Calculated properties

Formula & Case & Method & Remark & ZPE correction to the reaction energy, with separated products as the final state [eV] \\
\hline
stepped Si(001)-(2×1) with rebonded SB steps, Cl-terminated except at the reaction site & reaction CH3* + H* → CH4(g) (recombinative desorption) at two neighbouring rebonded atoms at a step's foot (Si-CH3 and Si-H), 4.73 nm² supercell & r²SCAN+rVV10 & a state with two lone dangling bonds may have a lower, spin-polarized form & -0.01 \\